Computed values

Ti3CN2 (Immm, no. 71), (001)-oriented surface, slab thickness = 4.5 Å | PET-OMat-S (machine-learned potential) | surface energy: 2.7 J/m²
Cs2HF (R-3m), (11-20) surface, 4.3 Å film | PBEsol | ionization energy: 3.1 eV